{"compound": "a-InGaZnO4 obtained at a quenching rate of 270 K ps⁻¹", "system": "In atom (with a share of the trapped electrons; neighbours O at 2.07, 2.09 and 2.26 Å; nearest metal Ga at 2.63 Å; 3.97 Å from the defect) at interstitial H (charge -1; as a hydroxyl; nearest metals Ga at 2.2 Å, Ga at 2.3 Å, Ga at 2.6 Å, Zn at 2.7 Å and Ga at 2.8 Å)", "method": "HSE06 on r²SCAN geometries", "remark": "such values missed their lab check, which had only other elements; a learned potential made the glass; metals trap two of the electrons, and in HSE06 such forms are almost never as stable as charge +1; includes a lasting rearrangement of the glass; the sign means little, as η is near 1", "indium-115 quadrupolar coupling C_Q [MHz]": 437, "EFG asymmetry parameter η": 0.94}
{"compound": "amorphous form of In2O3", "system": "In atom (bonded to 5 O; 2.64 Å from the defect) at an O vacancy holding two H (charge +2; as one H on metal and a hydroxyl; the missing O was bonded to 4 In; nearest metals In at 2.0 Å, In at 2.1 Å, In at 2.7 Å, In at 2.8 Å and In at 3.8 Å)", "method": "HSE06 on r²SCAN geometries", "remark": "such values missed their lab check, which had only other elements; a learned potential made the glass", "indium-115 quadrupolar coupling C_Q [MHz]": 187}